Computed values

| Crystal | System | Theory | Remark | Intrinsic-atomic-orbital (IAO) charge of N (ground state) [e] |
|---|---|---|---|---|
| SiO₂ film on Si₃N₄ | N atom (bonded to 3 Si at 1.68 to 1.84 Å; 2.4 Å from the defect's centre; 5.3 Å into the amorphous Si3N4 from the interface) at an N dangling bond (backed by two Si) with added H (charge +1; spin moment 1 μB; 6.4 Å into the amorphous Si3N4 from the interface) in a stack | DFT-HSE06 | one small model of the interface | -0.94 |